First-principles data

r²SCAN+rVV10 gives the (112) surface of AgAu2NbTe4 (P-42m) (remark: may be polar) a surface formation energy of 0.60 J m-2. DFT-r2SCAN predicts that the neutral N vacancy in triclinic Hf3Li18N17ScZr5 (P1) has a vacancy-induced change in total magnetic moment of 0.99 μ_B.